Hf4Zr3ScSi4Ge4 (space group Cm, monoclinic) was studied in DFT (PBEsol), where its DOS near EF (about ±0.4 eV) equals 0.330 states/eV per atom and its alloy formation enthalpy from the Pmn21 parent compounds HfZrSiGe and HfScSiGe equals -1.225 meV per atom.